Simulation summary

Pt2CuZn (Cmmm) was studied in DFT-r2SCAN, where its N(E_F) including spin-orbit coupling equals 0.37 per eV per atom and its cohesive energy including spin-orbit coupling equals 4.31 eV atom⁻¹.
Within DFT-r2SCAN, ordered Sc₃AsTe₀.₅Se₁.₅ (C2/m, monoclinic) is found to have a N(E_F) including spin-orbit coupling of 0.42 per eV per atom.